Calculated properties

* (001) As1 Ir1 Te1 surface (P2_1/c, No. 14), t_film = 9.3 Å: DFT-r2SCAN surface energy 0.97 J/m²
* Zr2Co2Sn (Cmmm), (110) surface, 7.4 Å film: DFT-PBEsol surface energy 1.92 J/m²
* Hf2NbVN4 (Cm), (010) surface, 4.7 Å film: rMS-RPBEl (remark: doubtful: it includes the strain energy of another functional's geometry) surface energy 2.54 J/m²
* (100) Ba2 Cu1 O6 U1 surface (I4/m, No. 87), t_film = 8.5 Å: CHGNet 0.3.0 (machine-learned potential) surface energy 0.62 J/m²